{"formula": "CTi2", "sg": "P-3m1", "case": "keeping the CV2 lattice", "xc": "r2SCAN+SOC", "DOS within ~0.2 eV of E_F [states/eV per atom]": 0.542}
{"formula": "La4CoBi2", "sg": "Cmmm", "xc": "HSE12", "DOS within ~0.2 eV of E_F [states/eV per atom]": 0.488, "ΔE relative to I4/mmm [meV/atom]": 77.08}
{"formula": "V3Pd2Pt", "sg": "P4/mmm", "xc": "r²SCAN", "DOS within ~0.2 eV of E_F [states/eV per atom]": 0.793}
{"formula": "W2IrPtNi2", "sg": "P4mm", "xc": "GGA-PBEsol", "remark": "doubtful", "DOS within ~0.2 eV of E_F [states/eV per atom]": 0.944}
{"formula": "C11b Cr2Al", "sg": "I4/mmm", "case": "+2% strain along [100], no Poisson relaxation", "xc": "r²SCAN", "DOS within ~0.2 eV of E_F [states/eV per atom]": 0.792, "mean carrier speed at the Fermi energy [10⁵ m/s]": 2.961, "tension-positive uniaxial stress [GPa]": 6.998}
{"formula": "Ta3Cr2Mo4", "sg": "P-3m1", "case": "uniaxial [1-100] strain of +0.75%", "xc": "r²SCAN", "DOS within ~0.2 eV of E_F [states/eV per atom]": 0.560, "energy difference ΔE with respect to the unstrained lattice [meV/atom]": 0.583, "tension-positive uniaxial stress [GPa]": 1.594}
{"formula": "Ni3AgSn2Sb", "sg": "Cm", "case": "+3% biaxial strain in the (100) plane, other dimensions held", "xc": "optB86b-vdW", "DOS within ~0.2 eV of E_F [states/eV per atom]": 0.494}
{"formula": "Hf2Zr2CN3", "sg": "R-3m", "xc": "vdW-DF-cx", "DOS within ~0.2 eV of E_F [states/eV per atom]": 0.294}
{"formula": "Pd5Ag2Te", "sg": "I4mm", "case": "+2.4% strain along [001], no Poisson relaxation", "xc": "rSCAN", "DOS within ~0.2 eV of E_F [states/eV per atom]": 0.429}
{"formula": "L1₂-ordered Pt3Ag", "xc": "r²SCAN", "remark": "doubtful", "DOS within ~0.2 eV of E_F [states/eV per atom]": 0.891}
{"formula": "Pt2Ga2Sn", "sg": "P-3m1", "xc": "GGA-PBEsol", "DOS within ~0.2 eV of E_F [states/eV per atom]": 0.267}
{"formula": "Co3PtAl2", "sg": "Cm", "xc": "GGA-PBEsol", "DOS within ~0.2 eV of E_F [states/eV per atom]": 1.004, "spin polarization around the Fermi energy [%]": -35.93, "maximum site-projected spin moment [Bohr magnetons]": 1.077}
{"formula": "HfW2C2", "sg": "R-3m", "xc": "GGA-PBEsol", "DOS within ~0.2 eV of E_F [states/eV per atom]": 0.438}
{"formula": "TiWCSi", "sg": "R3m", "case": "-2.4% (0001) biaxial strain", "xc": "HSE", "DOS within ~0.2 eV of E_F [states/eV per atom]": 0.641, "mean carrier speed at the Fermi energy [10⁵ m/s]": 4.610}
{"formula": "V2SiGe", "sg": "Fm-3m", "case": "at 12 GPa", "xc": "SCAN", "DOS within ~0.2 eV of E_F [states/eV per atom]": 0.998, "mean carrier speed at the Fermi energy [10⁵ m/s]": 3.379}
{"formula": "1T-NbSe2", "sg": "P-3m1", "xc": "HSE06+D3(BJ)", "DOS within ~0.2 eV of E_F [states/eV per atom]": 0.498, "mean carrier speed at the Fermi energy [10⁵ m/s]": 5.421}
{"formula": "Y2Pt5P2", "sg": "P4/mmm", "xc": "HSE", "remark": "doubtful", "DOS within ~0.2 eV of E_F [states/eV per atom]": 0.201}
{"formula": "Ti5WRu4", "sg": "P4/mmm", "case": "under an applied pressure of 8 GPa", "xc": "GGA-PBEsol", "DOS within ~0.2 eV of E_F [states/eV per atom]": 0.465}
{"formula": "CoAgAl6", "sg": "R3m", "xc": "GGA-PBEsol", "DOS within ~0.2 eV of E_F [states/eV per atom]": 0.532, "spin polarization around the Fermi energy [%]": -21.07, "maximum site-projected spin moment [Bohr magnetons]": 0.851}
{"formula": "LuRu", "sg": "Pm-3m", "case": "keeping the ScRu lattice", "xc": "GGA-PBEsol", "DOS within ~0.2 eV of E_F [states/eV per atom]": 0.864, "mean carrier speed at the Fermi energy [10⁵ m/s]": 5.628, "modulus of rigidity (Hill average) [GPa]": 85.66, "polycrystalline Young's modulus (Hill) [GPa]": 227.8, "C11 [GPa]": 346.8, "C12 [GPa]": 160.6}
{"formula": "Cr2MoVN4", "sg": "P-6m2", "case": "-0.75% (0001) biaxial strain", "xc": "optB86b-vdW", "DOS within ~0.2 eV of E_F [states/eV per atom]": 0.505}
{"formula": "Sn5Ge2Si3", "sg": "Imm2", "xc": "GGA-PBEsol", "DOS within ~0.2 eV of E_F [states/eV per atom]": 0.122}
{"formula": "Mn2IrRu2PtAl2", "sg": "P-4m2", "case": "keeping the Mn2IrCo2PtAl2 lattice", "xc": "GGA-PBEsol", "DOS within ~0.2 eV of E_F [states/eV per atom]": 0.601, "spin polarization around the Fermi energy [%]": 96.08, "modulus of rigidity (Hill average) [GPa]": 130.9, "polycrystalline Young's modulus (Hill) [GPa]": 342.9, "C11 [GPa]": 511.5, "C12 [GPa]": 141.2}
{"formula": "ScPtCuAl", "sg": "F-43m", "xc": "HSEsol+SOC", "DOS within ~0.2 eV of E_F [states/eV per atom]": 0.366, "mean carrier speed at the Fermi energy [10⁵ m/s]": 6.551}